| crystal | symmetry | case | method | remark | result |
|---|---|---|---|---|---|
| added copper atom in amorphous SiO₂ with OH/Si = 1/6 | - | charge state q = -1, lowest-energy site per supercell, averaged over supercells | DFT (r2SCAN) | this method missed its lab check; the glass is a bond-switching model | distance from Cu to its nearest atom 1.59 Å |
| α-cristobalite SiO2(101) with 4.9 single silanols per nm² | - | C atom (in C2H6GaO3; bonded to 3 H and Ga) of the adsorbed product of the step O-GaMe2* + O3 → O-GaMe(CH2-OOOH)* (earlier: GaMe3 binds at O-H and loses Me as CH4), coverage 0.61 per nm² | HSE06 ΔSCF on r2SCAN+rVV10 geometries | its lab check passed, but had no case like this; the product may have lower forms | core-level C 1s binding energy (from the vacuum level of the adsorbate-free surface, calibrated to one measured line) 289.47 eV |
| SiF₂CH₃(ads) on TiSi₂(021) (C49 structure, Si termination, a < c < b) | - | - | rev-vdW-DF2 | - | net Bader charge on the adsorbate -0.10 e; work function change on adsorption (one adsorbate per 1.36 nm²) -0.18 eV; highest harmonic wavenumber of the adsorbate 3028 cm-1 |
| the product complex of the gas-phase reaction Si(CH3)2(N(CH3)2)2 + Si(O)(OSiH3)3 → Si(CH3)2(N(CH3)2)(N(CH2)(CH3)) + Si(OH)(OSiH3)3 | - | doublet; second reactant: a molecular model of a non-bridging oxygen, which is an Si-O radical; surface modeled: silica | ωB97X-D3(BJ) | - | entropy at 298 K and 1 bar relative to the separated reactants -208.0 J/(mol K); total Hirshfeld charge on the first reactant's atoms 0.30 e; net spin population on the first reactant's atoms 0.95 |
| MoH2Cp2 adsorbed on Mo/N-terminated β-Mo2N(001) | - | - | optB88-vdW//rev-vdW-DF2 | the same calculation in rev-vdW-DF2 missed its lab check on binding energies | harmonic free energy of adsorption at 10 Pa (200 °C) -2.51 eV; harmonic free energy of adsorption at 10 Pa (300 °C) -2.21 eV; harmonic free energy of adsorption at 10 Pa (400 °C) -1.92 eV |
| Ca-substituted polar orthorhombic ZrO₂ with Ca on 3.12% of cation sites and 1.56% of the O sites vacant to compensate it | - | at zero stress, single quasirandom Zr₃₁CaO₆₃ supercell without domain walls, tensor axes: 1 long axis, 3 along P (P = 0 in fluorite) | hybrid DFT (HSE06) | not checked against measurements | elastic constant C11 339 GPa; elastic constant C22 389 GPa; elastic constant C33 389 GPa; elastic constant C23 129 GPa; elastic constant C13 102 GPa; elastic constant C12 133 GPa |
| MgO | Fm-3m | C on O's site, charge +2, spin 1, about C2v symmetry, nucleus: O with 1 C at 1.39 Å and 4 Mg at 1.96 to 2.38 Å, 1.39 Å from the atom with the most spin | hybrid DFT (HSE06) | this charge is never the stable one | principal ¹⁷O hyperfine value (smallest in size) 8.51 MHz; principal ¹⁷O hyperfine value (middle in size) -24.4 MHz; principal ¹⁷O hyperfine value (largest in size) -25.8 MHz; core-polarization part of the isotropic ¹⁷O hyperfine coupling 17.5 MHz |
| an isolated pair of neutral Zr atoms | - | lowest electronic state found, relative to the separate atoms | scalar-relativistic r2SCAN | not checked against measurements | interaction energy (0.3 Å apart) 9826.1 eV; interaction energy (0.4 Å apart) 4669.6 eV; interaction energy (0.45 Å apart) 3344.8 eV; interaction energy (0.5 Å apart) 2386.2 eV; interaction energy (0.6 Å apart) 1313.0 eV; interaction energy (0.7 Å apart) 787.5 eV |